Simulation summary

We ran TASK on S on O's site near the interface of amorphous Al2O3 on monolayer MoS2 (3.6 Å into the amorphous Al2O3 from interface 1, at a site bonded to 3 Al) (remark: one site in one model; includes a wider rearrangement of the stack; not converged with the cell's size; the same calculation in HSE06 missed its lab check) and found that its transition level above valence band of monolayer MoS2 (+2/0) is 0.45 eV. We ran DFT-r2SCAN on an O atom (bonded to 3 In; 3.19 Å from the defect) at an O vacancy (charge +2; the missing O was bonded to 1 In and 2 Ga; nearest metals Ga at 1.9 Å, Ga at 2.1 Å, In at 2.1 Å, In at 3.3 Å and Ga at 3.5 Å) in amorphous In-Ga-Zn oxide (In:Ga:Zn = 3:2:1) (remark: not checked against measurements; a learned potential made the glass; includes a lasting rearrangement of the glass; without the cell's charged background, about 0.2 eV higher per unit of positive charge; with the core hole its sign may differ) and found that its initial-state O 1s binding-energy shift (relative to its element's mean in the defect-free film) is -0.01 eV and its initial-state O 1s binding-energy shift (relative to the same atom without the defect) is 0.20 eV. When lone yttrium atom on a free-standing one-layer 1H-MoTe2 membrane with one missing Te atom in the top face is calculated with rev-vdW-DF2 on r2SCAN+rVV10 geometries (remark: the same calculation in r2SCAN+rVV10 missed its lab check), the binding energy (at its deepest site, against the free atom, positive if bound) is 5.61 eV and the energy relative to an adatom on the pristine sheet (at its deepest site) is -3.73 eV. When Ca on Ga's site next to Li on Ga's site in β-Ga2O3 (C2/m) (charge 0, spin 1/2, on the Ga site with 4 O at a mean 1.84 Å and the Ga site with 6 O at a mean 2.00 Å, about C1 symmetry, nucleus: O with 1 O at 1.31 Å, 1 Ga at 2.18 Å and 1 Ca at 2.43 Å, with the most spin) is calculated with DFT-HSE06, the net p spin on the atom (in its PAW sphere) is 0.439 electrons. When C dangling-bond defect with three C back-bonds near the SiO2/diamond(111) interface (0.7 Å into the diamond from interface 1, total charge 0, reaction: C• + H2O → C-OH + H) is calculated with r2SCAN+rVV10 (remark: one path at one site in one model; an end point may not be fully relaxed; not checked against measurements), the forward barrier is 3.17 eV, the reverse barrier is 0.64 eV and the reaction energy (final less initial state) is 2.53 eV. When the aqueous cleavage of the Si-Ge bond of Si(SiH3)2(OH)-GeH3 (a cluster model of SiGe) by HF2⁻ (3 further explicit waters, etchant at 1 mol/L, associative path) is calculated with ωB97M-V/SMD//B3LYP-D4 (remark: this method missed its lab check; ωB97M-V's barriers for Ge and SiGe are far above those from measured etch rates), the Gibbs energy barrier at 25 °C (largest rise from the reactants or any minimum reached first) is 49.3 kJ/mol, the log10 of the Eyring rate per bond in s⁻¹ (25 °C, 1 mol/L of etchant) is 4.2 and the log10 of the second-order Eyring rate constant per bond in L mol⁻¹ s⁻¹ (25 °C, dilute limit) is 4.2. When a slab model of the orthorhombic Pca21 Hf0.5Zr0.5O2 (111) surface (free-standing, 6 cation layers) (polar axis c, Hf and Zr in alternate planes, with 1 × (OH⁻ added on the positive face and H⁺ added on the negative face), doped with 1 La for Hf and 1 interstitial H per 45 Å² cell, dopants in the outermost cation layer at the polarization's negative face) is calculated with r2SCAN+rVV10 (remark: this method missed its lab check), the segregation energy from the film's middle (negative if favorable) is -2.329 eV per La. We ran r2SCAN+rVV10 on rev-vdW-DF2 geometries on an ordered monolayer of the thiol C12H10S (R-SH → RS* + H*, R = biphenyl-4-yl, H* on a surface anion) on bare w-ZnO(10-10) (2.39 molecules/nm², 2 per cell) (remark: this kind of calculation missed its lab check; such changes were mostly too negative) and found that its change in work function on coating (the step in the vacuum level, with no band bending) is -0.62 eV. We ran DFT-r2SCAN on a free-standing (100) slab, 1.28 nm thick, of orthorhombic NiSi (Pnma) (slab of 20 atomic layers cleaved to leave Si 0.87 Å above the underlying Ni plane on each face, upper face carrying an ordered array of 5.4 N adatoms per nm²) (remark: partly reconstructed from the ideal cut; magnetic here, unlike the bulk, perhaps spuriously; functionals differ widely on its moments) and found that its largest atomic magnetic moment is 0.11 μB, its lowest atomic magnetic moment (negative if opposed to the largest) is -0.01 μB and its net sum of the atomic magnetic moments (per 21-atom cell) is 0.21 μB. We ran DFT-HSE06 on V_O + F near the interface of m-HfO2(001) on amorphous SiO2 (d = 1.5 Å from interface 1 into m-HfO2) (remark: one site in one model; a lower state of another sort isn't counted; not checked against measurements) and found that its binding energy (positive if bound) relative to a free F atom (Fermi level at the VBM of monoclinic HfO2) is 3.88 eV and its binding energy (positive if bound) relative to a free F atom (Fermi level at mid-gap of monoclinic HfO2) is 6.72 eV. We ran PBEsol at r2SCAN's lattice on a Be–Sc defect pair (Be_Al–Sc_Al) in wurtzite AlN (P6_3mc) (defect charge +1, C1 point symmetry) and found that its mean distance from Be to 3 N neighbours (for the defect's Be, 72-site cell, one k-point) is 1.706 Å. We ran HSE06-D3(BJ)//r2SCAN+rVV10 on the etch step *GaF2 + HCl(g) → *GaF2-Cl + H (on 1 N), where Cl is shared with Ga and Ga (HCl splitting its H-Cl bond) on F-covered GaN(0001) having three F atoms for each four uppermost Ga (surface unit cell of 1.05 nm²) (remark: not checked against measurements; other bonds change too; the polar slab has an unscreened field) and found that its reaction energy (from the separated reactants to the product) is -0.73 eV. We ran DD-r2SCAN + one-dimensional multiphonon theory with HSE06 coupling on a La-for-Hf substitution (La_Hf) in HfZrO4 (Pc) (spin state with total moment 1 μB for defect charge 0 and 0 μB for defect charge -1) (remark: the same atoms are lower as another defect; the host also self-traps holes; from an extrapolated curve; near or past the s-wave limit, so it only shows fast capture; such values missed their lab check badly, and real capture can be far faster) and found that its direct multiphonon capture cross-section at 300 K (hole capture at charge -1) is 4.8e-13 cm². When one impact of a neutral 25 eV Br atom on reconstructed bare β-Si3N4(0001) (θ = 0° from the surface normal, impact parameter b = 1.78 Å (N, depth 0.8 Å) and 0.46 Å (Si, depth 1.9 Å), T_slab = 0 K, depth = 0 at the topmost host atom, negative above) is calculated with r2SCAN molecular dynamics (remark: one trajectory, not a mean), the gain in potential energy (at 1.2 fs) is -0.28 eV, the gain in potential energy (at 9.2 fs) is -0.53 eV, the gain in potential energy (at 17.2 fs) is -0.70 eV, the gain in potential energy (at 25.2 fs) is 0.70 eV, the gain in potential energy (at 34.8 fs) is 8.01 eV and the gain in potential energy (at 37.4 fs) is 10.30 eV. We ran DD-PBE0 on HSE06 geometries on C on O's site next to Ga on In's site in bixbyite In2O3 (Ia-3) (charge +3, spin 1/2, on the In site with 6 O at a mean 2.19 Å, about C1 symmetry, nucleus: O with 4 In at 2.13 to 2.34 Å, 2.13 Å from the atom with the most spin) (remark: probably depends on the cell's size) and found that its isotropic ¹⁷O hyperfine coupling a is -76.7 MHz, its axial ¹⁷O hyperfine coupling b (A∥ = a + 2b) is -3.61 MHz, its quadrupole coupling eQVzz/h of ¹⁷O is 3.16 MHz and its net spin on the atom (in its Voronoi cell) is 0.037 electrons. We ran r2SCAN+rVV10 on phenol adsorbed on bare monoclinic ZrO2(-111) (not dissociated, surface concentration 0.75E14 cm-2) (remark: at best metastable, as a reacted form is lower in r2SCAN+rVV10) and found that its deformation energy of the surface is 0.36 eV, its deformation energy of the adsorbate is 0.09 eV, its interaction energy of the deformed adsorbate and surface is -2.09 eV and its nonlocal dispersion term of the adsorption energy is -0.53 eV.